Calculations on the (110) surface of CsKF$_{2}$ (cesium potassium fluoride) [No. 123] (slab thickness = 8.8 Å) with GGA-PBE yield an IP of 5.24 eV. With GGA-PBE, we obtain for the (010) surface of Hg3Zn2SeTe4 [Cm] (6.7 Å film) an IP of 5.13 eV. With DFT-LDA, we obtain for the CGeSi$_{2}$ (100) surface [No. 31] (slab thickness = 8.6 Å) an IP of 4.97 eV. Calculations on a v$_{\mathrm{F}}^{0}$ center (site 3 of 4) in a sheet of BaPbSn$_{2}$F$_{8}$ (barium lead tin fluoride) (24-atom supercell) with GGA-PBE (remark: doubtful) yield an IP of 2.98 eV.